First-principles data

HfO2 (space group P42/nmc), point defect La_Hf; HSE06 hybrid DFT; off-centre displacement of the La atom at charge +1: 0.09 angstrom